Formula	Space group	System	Functional	Remark	Result
amorphous InGaZnO_x (In/Ga/Zn molar ratio 1/3/6)	-	Zn atom (bonded to 3 O; to 4 O without the defect; 1.58 Å from the defect) at an O vacancy (charge 0; the missing O was bonded to 2 Ga and 2 Zn; nearest metals Ga at 1.5 Å, Zn at 1.6 Å, Zn at 2.3 Å, Ga at 2.7 Å and Ga at 3.5 Å)	r2SCAN meta-GGA	not checked against measurements; a learned potential made the glass; with the core hole its sign may differ	initial-state Zn 1s core-level binding energy shift relative to the Zn average in the defect-free film 0.89 eV; initial-state contribution to the Zn 1s binding energy shift, referenced to the same atom with no defect present 0.63 eV
Ge	-	carbon–vacancy complex (C_Ge–V_Ge), at the measured lattice, charge -2, spin 1, about Cs symmetry, nucleus: Ge with 4 Ge at 2.46 to 2.49 Å, 7.11 Å from the atom with the most spin, mean of 2 alike	DD-PBE0 on HSE06 geometries	-	spin-up minus spin-down electron count in the atom's Voronoi cell 0.036 electrons
hexagonal GaN (P63mc) with Zr substituting for 2.78% of the Ga atoms (1.2×10²¹ cm⁻³)	-	periodic array of neutral dopants, at the undoped r2SCAN lattice, no spin-orbit coupling	LAK on r2SCAN geometries	not checked against measurements	v_doped/v_undoped (band velocity at the Fermi surface, supercell folding corrected) 0.94; band-unfolding weight on the Fermi surface 90 %; relative Zr weight in the band's Fermi-surface states 5.2 %; percentage contribution of the replaced atom to the undoped band at the Fermi level 1.0 %
one Br atom on free-standing monolayer 1H-MoS2 with O in place of one S of the upper face	-	at the transition state for passing through	r2SCAN+rVV10	bonds of the sheet break open; new bonds form within the sheet	highest harmonic wavenumber of the guest with the sheet frozen 289 cm^-1; frozen-sheet ν̃_harm of the 2nd highest guest mode 178 cm^-1; 3rd highest harmonic wavenumber of the guest with the sheet frozen 110 cm^-1
pristine Ru(0001)	-	band of the symmetric Ru-O stretch of O bonded to three Ru (one mode per cell) at the reacting site after the step OMe* → O* + CH3* (earlier: OMe is adsorbed alone), 1.0 nm² cell	DFT (PBEsol)	the product may have lower forms	mean length of the bonds involved in the stretch 1.983 angstrom
Si–Si bond cleavage by water in the Si cluster model SiH(SiH3)2-SiH3 in the aqueous phase	-	no further explicit waters, etchant at 1 mol/L, direct path with no adduct	DLPNO-CCSD(T)/CBS//B3LYP-D4 plus ωB97M-V/SMD solvation	this method missed its lab check; the change with temperature is unreliable	log10 of the Eyring rate constant per bond (s⁻¹) in pure water at 80 °C -16.6; log10 of the Eyring rate constant per bond (s⁻¹) in pure water at 160 °C -11.9
H diffusion along the Σ9 (114)[1-10] symmetric tilt grain boundary in fcc Rh	-	-	RPBE	the same calculation in r2SCAN missed its lab check	ΔE_sub of H relative to the most stable H state there 1.08 eV; relative stability of the H interstitial (energy above the lowest-energy H state there) 0.00 eV
clean Si0.5Ge0.5(100)-p(2×2) with buckled dimers	-	C atom (in C5MoO5; bonded to O and Mo; one of 5 alike) of reacted Mo(CO)6 (split into C5MoO5 (on Ge and Si) and CO (on Si)), coverage 0.82 per nm²	r2SCAN ΔSCF on r2SCAN+rVV10 geometries	not checked against measurements; one random arrangement of the alloy; other products may be lower; less sure, as electrons probably drifted into a level that the hole pulls down	core-level C 1s binding-energy shift relative to C bonded to O and Mo in gaseous hexacarbonylmolybdenum -1.84 eV; final-state (screening) part of the C 1s shift (relative to C bonded to O and Mo in gaseous hexacarbonylmolybdenum) -1.91 eV
4H-SiC	-	gallium–hydrogen complex (Ga_Si–H_i), in its lowest form at each charge	HSE06 hybrid DFT	the pair may not be bound; not checked against measurements	change in charged-state formation energy at E_F = VBM, q = -2, hydrostatic ΔV/V = -1.5% 164 meV; change in charged-state formation energy at E_F = VBM, q = -2, hydrostatic ΔV/V = +1.5% -162 meV; formation enthalpy change of the defect in charge state -2 with -2% equibiaxial strain in the (001) plane, Fermi energy at the valence-band edge 160 meV; formation enthalpy change of the defect in charge state -2 with +2% equibiaxial strain in the (001) plane, Fermi energy at the valence-band edge -530 meV; E_form(ε = -1%) − E_form(ε = 0), uniaxial σ ∥ [100], q = -2, E_F = E_V, lowest-energy orientation -76 meV; E_form(ε = +1%) − E_form(ε = 0), uniaxial σ ∥ [100], q = -2, E_F = E_V, lowest-energy orientation -146 meV
Ti2AlN	P63/mmc	substitutional rhodium impurity at the aluminum site	r2SCAN meta-GGA	not checked against measurements	defect formation energy of dissolved Rh, chemical potentials fixed by bulk Rh and bulk Al -0.06 eV
interstitial H in amorphous In-Sn-Zn oxide (In:Sn:Zn = 1:1:1)	-	150-atom sample no. 2	DD-PBE0 + transition-state theory with r2SCAN prefactors	a learned potential made the glass; the activation energy is too high, to judge by measurements on In-Ga-Zn oxides	E_a from an Arrhenius fit of the defect diffusivity over 100–400 °C, charge state +1 1.30 eV; log D_0 (base 10, D_0 in cm²/s) from the Arrhenius relation D = D_0 exp(-E_a/kT), q = +1, 100 to 400 °C -2.6
NbSi2	P6222	free-standing [10-10] NW (diameter 0.58 nm), 15 atoms per repeat, as Nb5Si10	RPBE on rescaled r2SCAN geometries	this method missed its lab check on elements' work functions; partly reconstructed from the ideal cut	Φ 3.98 eV
W(001)/orthorhombic Hf0.5Zr0.5O2/W(001) stack with 6.0 extra O atoms per nm²	-	W atom (bonded to 1 N at 1.90 Å, 1 O at 1.94 Å and 5 W at 2.61 to 3.27 Å; bonded to the added N; in the electrode's outer plane that the polarization points towards) at interstitial N (in the electrode's outer plane that the polarization points towards) in a stack	r2SCAN meta-GGA	one small model of the interface; the stack has a lower, rebuilt form; atoms move off their sites	ground-state QTAIM charge of W 0.99 e
(101) α-cristobalite SiO2 bearing 4.9 NH2 groups per nm²	-	etch step (*O)3Si(NH2) + HF(g) → (*O)3SiF + NH3(g) (HF replacing NH2, with a neighbouring group of the surface as the proton's relay), 1.63 nm² cell	r2SCAN+rVV10	this method missed its lab check on barriers; the surface is metastable, as it has a lower form	E_a (from the adsorbed state) 1.08 eV; transition-state energy relative to the separated reactants 0.38 eV; energy barrier for the back reaction from the adsorbed product complex 1.53 eV
non-crystalline In-Zn oxide of metal composition In:Zn = 1:2	-	O atom (bonded to 2 In and 2 Zn at 1.95 to 2.20 Å), defect-free, quenched sample 3	r2SCAN with semicore states	such values missed their lab check; a learned potential made the glass	C_Q(¹⁷O) 1.79 MHz
bulk HfF4	C2/c	etch reaction HfF4(s) + N2H4(g) → HfF4(N2H4)(g)	HSE06-D3(BJ)//r2SCAN+rVV10	only r2SCAN+rVV10 has a lab check's verdict	net reaction energy per atom removed 1.35 eV
zincblende ZnS	F-43m	silver–vacancy complex (Ag_Zn–V_S), charge +1, atom: S with 3 Zn at 2.28 to 2.31 Å and 1 Ag at 2.42 Å, 2.4 Å from the defect	HSE06 ΔSCF on r2SCAN geometries	such values missed their lab check, which had only other elements	S 2p core-level shift relative to the perfect crystal -0.06 eV
c-C(CC)CCHCHCH on RuAl(110) with mixed Al/Ru termination	-	-	RPBE//rev-vdW-DF2	the same calculation in rev-vdW-DF2 missed its lab check	formation energy relative to CH4(g) and H2(g) 10.19 eV
amorphous Al2O3 on amorphous InGaZnO4	-	O atom (bonded to 1 Al at 1.77 Å, 1 Ga at 1.94 Å and 1 In at 2.19 Å; 2.3 Å from the defect's centre; 0.2 Å into the amorphous InGaZnO4 from the interface) at an O vacancy (charge 0; 0.2 Å into the amorphous InGaZnO4 from the interface) in a stack	HSE06 ΔSCF	atoms' shifts narrowly missed their lab check; one small model of the interface	O 1s chemical shift relative to the same atom in the absence of the defect -0.14 eV
single-atom K adsorbate on free-standing penta-PdSe2 monolayer	-	-	HSE06 hybrid DFT	a hybrid suits the metal reservoir poorly; not checked against measurements	ΔH_f(q = 0) vs bcc K -0.88 eV
added Ag atom in a-SiCN:H (H content 21 at.%)	-	charge -1, Fermi level at mid-gap, mean over cells' lowest sites	r2SCAN meta-GGA	not checked against measurements; the glass is a bond-switching model; the guest binds to a flaw of the glass in some cells; the glass settled further in some cells	E_sol (ref. bulk Ag) 1.29 eV; solution energy with a gas-phase Ag atom as reference -1.58 eV
dissociation of adsorbed CH3N(CH2)CHCH(O)N(CH3)CH3 into adsorbed CH3N(CH)CHCH(O)N(CH3)CH3 and H on Co(0001)	-	-	r2SCAN+rVV10//rev-vdW-DF2	the same calculation in rev-vdW-DF2 missed its lab check	E_TS − E_IS, with the adsorbed reactant as initial state 0.47 eV
tetragonal GeO2	-	substitutional nickel impurity at the germanium site, charge -2, spin 1, about D2h symmetry, nucleus: O with 2 Ge at 1.80 Å and 1 Ni at 2.00 Å, 2.0 Å from the atom with the most spin, mean of 2 alike	HSE06 hybrid DFT	-	¹⁷O A_iso -34.4 MHz; A_dip(¹⁷O) (A∥ = A_iso + 2A_dip) -3.43 MHz; ¹⁷O quadrupolar coupling constant C_Q 7.35 MHz; asymmetry parameter η 0.64; spin-up minus spin-down electron count in the atom's Voronoi cell 0.031 electrons; local s-channel spin population (PAW-sphere projection) 0.007 electrons
HfZrO4	Pc	scandium–vacancy complex (Sc_Hf–V_O), on the O site with 2 Hf + 1 Zr neighbours at a mean 2.11 Å, net spin 1 μB at charge 0 and 0 μB at charge -1, in a metastable form at charge -1	DD-r2SCAN	-	ΔQ (0/-1) 2.33 amu^½ Å; maximum ionic displacement between the 0 and -1 charge states 0.12 angstrom
monoclinic HfO2	P21/c	aluminum–lanthanum complex (Al_Hf–La_Hf), charge -1, spin 1/2, about C1 symmetry, nucleus: O with 1 Al at 1.87 Å, 1 O at 2.11 Å, 1 Hf at 2.13 Å and 1 La at 2.47 Å, with the most spin	HSE06 hybrid DFT	this charge is never the stable one	¹⁷O A_iso -69.7 MHz; A_dip(¹⁷O) (A∥ = A_iso + 2A_dip) -78.4 MHz; ¹⁷O quadrupolar coupling constant C_Q -7.43 MHz; asymmetry parameter η 0.75; spin-up minus spin-down electron count in the atom's Voronoi cell 0.482 electrons; local s-channel spin population (PAW-sphere projection) 0.012 electrons
Ir	Fm-3m	vacancy-assisted potassium migration, on Ir's site, paired with a vacancy of Ir	r2SCAN meta-GGA	this method missed its lab check on differences between solutes	activation energy of diffusion with equilibrium vacancies 3.40 eV; activation energy of diffusion at a fixed vacancy concentration 1.75 eV
interstitial C near the interface of amorphous Al2O3 on amorphous InGaZn4O7	-	5.7 Å into the amorphous InGaZn4O7 from interface 2, bonded to 3 O at charge +4, bonded to 1 In + 2 O at charge +2	HSE06 hybrid DFT	one site in one model; a metastable level; the glass itself may hold the carrier; includes a wider rearrangement of the stack; not converged with the cell's size; its depth differs with its charge; this method missed its lab check; includes rebonding	ΔQ (+3/+2) 31.5 amu^½ Å
GaN	-	iron–indium complex (Fe_Ga–In_Ga), charge +1, spin 2, about Cs symmetry, nucleus: Ga with 4 N at 1.94 to 1.98 Å, 3.17 Å from the atom with the most spin, mean of 2 alike	DD-PBE0 on HSE06 geometries	-	nuclear quadrupole coupling constant (NQCC) of gallium-69 11.4 MHz; spin-up minus spin-down electron count in the atom's Voronoi cell 0.010 electrons
H interstitial in amorphous In-Hf-O (In:Hf = 5:1)	-	-	HSE06 (relaxed in HSE06)	a learned potential made the glass; not checked against measurements	SD over sites of the lowest one-hop proton transfer barrier to another O, charge state +1 0.27 eV
β-Si3N4(0001) with 6.0 NH2 and 6.0 NH per nm², after adsorbing 5.3 HCl per nm²	-	removal of one surface atom as SiCl4(g), 1.50 nm² cell	HSE06//r2SCAN+rVV10	not checked against measurements; an upper bound	energy required for removal at the least strongly held site found, any ligands being taken from the surface 6.06 eV
InN	-	substitutional carbon impurity at the nitrogen site, neutral, 1 unpaired electron, 1e20 defects/cm³, averaged over directions	r2SCAN + T-matrix and Boltzmann transport	this method missed its lab check; leaves out scattering by the defect's spin or reorientation; rough, as its electronic state depends on the k-points; sensitive to a small gap between the defect's levels	suppression of the phonon thermal conductivity at 300 K 52 %; additional thermal resistivity at 300 K 9.2 m K/kW
pre-reaction complex of the gas-phase protolysis Al(NH2)F2 + NH3 → Al(NH2)2F + HF	-	singlet	ωB97X-D3(BJ)	-	H–F separation for the bond created by the reaction 2.68 angstrom; MBO(H–F) for the bond formed during the reaction 0.00